Simulation summary

| Formula | Space group | Case | Method | Average volume per atom [A^3/atom] |
|---|---|---|---|---|
| Cd₂Ti₂P₃Cl₃ | #12 | at 4.5 GPa | PET-OMat-S+D3(BJ) (machine-learned potential) | 18.6 |